Computed values

monoclinic HfO₂(-111) hydroxylated to 2.3 terminal OH/nm² and 2.3 bridging OH/nm², reaction O-H* + SiH3Me → O-SiH2Me* + H2 (first ligand exchange), 1.31 nm² cell | transition-state theory on rev-vdW-DF2//r2SCAN+rVV10 (remark: r2SCAN+rVV10 missed its lab check on barriers) | log10 of the rate constant of crossing the barrier in s⁻¹ (from the adsorbed state, 300 °C): 6.2 | log10 of the rate constant of crossing the barrier in s⁻¹ (from the adsorbed state, 400 °C): 7.1
Si(111), with one H on each top Si atom, etch step (*Si)GeCl3 + HF(g) + H2O(g) → *SiH + GeCl3F(g) + H2O(g) (HF breaking the last Ge-Si back bond, with H2O as the proton's relay), 1.15 nm² cell | transition-state theory on HSE06-D3(BJ)//r2SCAN+rVV10 (remark: r2SCAN+rVV10 missed its lab check on barriers) | log10 of the rate constant of crossing the barrier in s⁻¹ (from the adsorbed state, 25 °C): -37.3 | log10 of the rate constant of crossing the barrier in s⁻¹ (from the adsorbed state, 250 °C): -16.8 | log10 of the rate constant of crossing the barrier in s⁻¹ (from the adsorbed state, 600 °C): -5.9
OH-terminated SiO₂(101) (α-cristobalite, single silanols, 4.9 OH nm⁻²), etch step (*O)Si(CH3)3 + HF(g) + H2O(g) → *OH + H2O(g) + SiF(CH3)3(g) (HF breaking the last Si-O back bond, with H2O as the proton's relay), 1.63 nm² cell | transition-state theory on RPBE//r2SCAN+rVV10 (remark: r2SCAN+rVV10 missed its lab check on barriers) | log10 of the rate constant of crossing the barrier in s⁻¹ (from the adsorbed state, 25 °C): -15.6 | log10 of the rate constant of crossing the barrier in s⁻¹ (from the adsorbed state, 250 °C): -3.8 | log10 of the rate constant of crossing the barrier in s⁻¹ (from the adsorbed state, 600 °C): 2.4
clean AlSb (110) facet, reaction GaCl3(g) → GaCl2* + Cl* (dissociative adsorption; GaCl2 goes to the Sb atom and Cl to the Al atom) at two bonded surface atoms (bare Al and bare Sb), 1.61 nm² cell | transition-state theory on r2SCAN+rVV10 (remark: this method missed its lab check on barriers; the saddle may be that of another motion) | log10 of the rate constant of crossing the barrier in s⁻¹ (from the adsorbed state, 400 °C): 8.8 | log10 of the rate constant of crossing the barrier in s⁻¹ (from the adsorbed state, 550 °C): 9.6 | log10 of the rate constant of crossing the barrier in s⁻¹ (from the adsorbed state, 700 °C): 10.2
hydroxylated wurtzite ZnO(0001) with 5.6 bridging OH/nm², reaction O-In(acac)2* + H2O → O-In(OH)(acac)* + Hacac (co-reactant's ligand exchange; following O-H* + In(acac)3 → O-In(acac)2* + Hacac; the grafted In is bonded to one O and one OH of the surface), 1.08 nm² cell | transition-state theory on r2SCAN+rVV10 (remark: this method missed its lab check on barriers; a lower path may exist; the polar slab has an unscreened field; the products lie above the transition state) | log10 of the rate constant of crossing the barrier in s⁻¹ (from an intermediate, 400 °C): 5.9
otherwise H-covered 4H-SiC(0001) with bilayer steps, reaction CH3* + H* → CH2* + H2(g) (elimination from an adsorbed fragment; the group's H leaves with the other site's H) at two neighbouring atoms of a step's edge (C-CH3 and C-H), 2.62 nm² cell | transition-state theory on r2SCAN+rVV10 (remark: not checked against measurements; a lower path may exist; the saddle may be that of another motion) | log10 of the rate constant of crossing the barrier in s⁻¹ (1100 °C): 1.2 | log10 of the rate constant of crossing the barrier in s⁻¹ (1350 °C): 3.5 | log10 of the rate constant of crossing the barrier in s⁻¹ (1600 °C): 5.2
(110)-oriented InP with a clean surface, etch step (*P)2(*PBr)InBr → the surface without it + InBr(g) (InBr leaving; once the site has reacted with 1 Br2), 1.47 nm² cell | transition-state theory on HSE06-D3(BJ)//r2SCAN+rVV10 (remark: not checked against measurements; a lower path may exist; a spin crossing wasn't calculated; the products lie above the transition state) | log10 of the rate constant of crossing the barrier in s⁻¹ (25 °C): -32.4 | log10 of the rate constant of crossing the barrier in s⁻¹ (250 °C): -12.4 | log10 of the rate constant of crossing the barrier in s⁻¹ (600 °C): -1.8
(0001) face of β-Si₃N₄ bearing 6.0 NH₂ and 6.0 NH per 100 Å², reaction N-H* + Al(iBu)3 → N-Al(iBu)2* + isobutane (first ligand exchange), 1.50 nm² cell | transition-state theory on HSE06-D3(BJ)//r2SCAN+rVV10 with a ωB97M-V cluster correction (remark: r2SCAN+rVV10 missed its lab check on barriers) | log10 of the rate constant of crossing the barrier in s⁻¹ (from the adsorbed state, 100 °C): -6.3 | log10 of the rate constant of crossing the barrier in s⁻¹ (from the adsorbed state, 200 °C): -2.3 | log10 of the rate constant of crossing the barrier in s⁻¹ (from the adsorbed state, 300 °C): 0.3 | log10 of the rate constant of crossing the barrier in s⁻¹ (from the adsorbed state, 400 °C): 2.1
a-Al₂O₃ with 7.2 F/nm², ligand transfer F* + Ga(NMe2)3 → NMe2* + GaF(NMe2)2, which hands NMe2 to a top Al atom (originally bonded to 2 O and 2 F), 1.11 nm² cell | transition-state theory on ωB97M-V//r2SCAN+rVV10 (remark: r2SCAN+rVV10 missed its lab check on barriers; a higher saddle may lie on the way; one patch of a glass that a learned potential made; the products lie above the transition state; the surface is metastable, as it has a lower form) | log10 of the rate constant of crossing the barrier in s⁻¹ (from the adsorbed state, 150 °C): -1.8 | log10 of the rate constant of crossing the barrier in s⁻¹ (from the adsorbed state, 250 °C): 0.7 | log10 of the rate constant of crossing the barrier in s⁻¹ (from the adsorbed state, 350 °C): 2.4
3/4-ML F-covered AlN(0001) (ML = one F per top Al), ligand transfer F* + BCl3 → Cl* + BFCl2, which hands Cl to a top Al atom (originally bonded to 3 N and 3 F), 1.33 nm² cell | transition-state theory on RPBE//r2SCAN+rVV10 (remark: r2SCAN+rVV10 missed its lab check on barriers; a higher saddle may lie on the way; the polar slab has an unscreened field) | log10 of the rate constant of crossing the barrier in s⁻¹ (from the adsorbed state, 150 °C): 5.9 | log10 of the rate constant of crossing the barrier in s⁻¹ (from the adsorbed state, 250 °C): 7.3 | log10 of the rate constant of crossing the barrier in s⁻¹ (from the adsorbed state, 350 °C): 8.3
GaAs(110) surface without adsorbates, reaction H2O → OH* + H* (dissociative adsorption), 1.35 nm² cell | transition-state theory on ωB97M-V//r2SCAN+rVV10 (remark: r2SCAN+rVV10 missed its lab check on barriers) | log10 of the rate constant of crossing the barrier in s⁻¹ (from the adsorbed state, 400 °C): 1.5
Ge(110), with one H on each top Ge atom, etch step (*Ge)(*GeH)2Ge(OH) + H2O(g) + H2O(g) → (*Ge)(*GeH)Ge(OH)2 + *GeH2 + H2O(g) (H2O breaking the Ge-Ge chain bond, with a second H2O as the proton's relay), 1.36 nm² cell | transition-state theory on HSE06-D3(BJ)//r2SCAN+rVV10 (remark: r2SCAN+rVV10 missed its lab check on barriers; a lower path may exist) | log10 of the rate constant of crossing the barrier in s⁻¹ (from the adsorbed state, 25 °C): -28.2 | log10 of the rate constant of crossing the barrier in s⁻¹ (from the adsorbed state, 250 °C): -11.3 | log10 of the rate constant of crossing the barrier in s⁻¹ (from the adsorbed state, 600 °C): -2.3
hydroxylated hexagonal La₂O₃(0001) with a surface OH concentration of 10.0 × 10¹⁴ cm⁻², reaction O-H* + O-AlEt2* → (O)2AlEt* + C2H6 (later ligand exchange; following O-H* + AlEt3 → O-AlEt2* + C2H6; the grafted Al is bonded to one O and one OH of the surface), 1.20 nm² cell | transition-state theory on r2SCAN+rVV10 (remark: this method missed its lab check on barriers; may be largely strain; other bonds change too) | log10 of the rate constant of crossing the barrier in s⁻¹ (100 °C): -0.6 | log10 of the rate constant of crossing the barrier in s⁻¹ (200 °C): 2.3 | log10 of the rate constant of crossing the barrier in s⁻¹ (300 °C): 4.1 | log10 of the rate constant of crossing the barrier in s⁻¹ (400 °C): 5.4
hydroxylated bixbyite In₂O₃(111) surface with a bridging OH density of 3.4 nm⁻², reaction O-H* + GaMe3 → O-GaMe2* + CH4 (first ligand exchange), 1.78 nm² cell | transition-state theory on r2SCAN+rVV10 (remark: this method missed its lab check on barriers; a higher saddle may lie on the way) | log10 of the rate constant of crossing the barrier in s⁻¹ (from the adsorbed state, 100 °C): 1.6 | log10 of the rate constant of crossing the barrier in s⁻¹ (from the adsorbed state, 200 °C): 4.0 | log10 of the rate constant of crossing the barrier in s⁻¹ (from the adsorbed state, 300 °C): 5.6 | log10 of the rate constant of crossing the barrier in s⁻¹ (from the adsorbed state, 400 °C): 6.7
Ni(111) with 1.2 I per nm² on its terrace, etch step *NiI + *I → NiI2(g) (the Ni is an adatom, and takes I from the terrace), 0.83 nm² cell | transition-state theory on rev-vdW-DF2//r2SCAN+rVV10 (remark: not checked against measurements; the products lie above the transition state) | log10 of the rate constant of crossing the barrier in s⁻¹ (25 °C): 10.4 | log10 of the rate constant of crossing the barrier in s⁻¹ (250 °C): 11.3 | log10 of the rate constant of crossing the barrier in s⁻¹ (600 °C): 11.8
bare Pd(111), reaction CoCp(CO)2 → Co(C5H5)(CO)* + CO* (dissociative adsorption), 1.05 nm² cell | transition-state theory on rev-vdW-DF2//r2SCAN+rVV10 (remark: r2SCAN+rVV10 missed its lab check on barriers; its electronic state is in doubt) | log10 of the rate constant of crossing the barrier in s⁻¹ (from the adsorbed state, 100 °C): 9.7 | log10 of the rate constant of crossing the barrier in s⁻¹ (from the adsorbed state, 200 °C): 10.4 | log10 of the rate constant of crossing the barrier in s⁻¹ (from the adsorbed state, 300 °C): 10.9 | log10 of the rate constant of crossing the barrier in s⁻¹ (from the adsorbed state, 400 °C): 11.2